Q: What does DFT-r2SCAN give for Sc2Fe3Si3 (space group P4/nmm, #129)?
A: The formation energy is -0.56 eV atom⁻¹.

Q: What does DFT-r2SCAN give for FePd2Sb2 (space group P-6m2, #187)?
A: The D_calc is 9.22 g/cm³, the energy relative to the most stable decomposition products is 202 meV atom⁻¹, the atomisation energy per atom is 3.73 eV atom⁻¹ and the DOS at E_F is 0.53 per eV per atom.